Formula; Symmetry; System; Method; Remark; Smallest first-neighbour distance of oxygen [Å]
WMoO6; P4mm; at 9 GPa; GGA-PBEsol; doubtful; 1.716